First-principles data

crystal, symmetry, system, theory, remark, "change in the work of rigid separation from the pure host value, per aluminum atom [eV]", maximum traction under rigid separation (estimated at the r2SCAN peak-traction opening) [GPa], "relative change in peak traction compared with the pure crystal, estimated at the r2SCAN peak opening [%]"
Cu, "Fm-3m, no. 225", "(111) cleavage through a layer of substitutional Al on Cu sites, Al areal density 2.01 nm⁻², i.e. 1 per 9 in-plane primitive cells, uncharged cell, interlayer spacing 2.06 Å at the cut", r2SCAN+rVV10 on r2SCAN geometries, not checked against measurements, -0.21, 23.9, -0.7
tantalum nitride (TaN), "P-6m2, no. 187", "(10-10) cleavage through a layer of substitutional Al on Ta sites, WC-type structure, 2.95 Al per nm² or 1 per 4 primitive surface cells, neutral cell, cleaved between planes 1.70 Å apart, N-terminated on one side and Ta-terminated on the other", RPBE on rescaled r2SCAN geometries, not checked against measurements; may be of another magnetic state, -2.57, 43.2, -21.9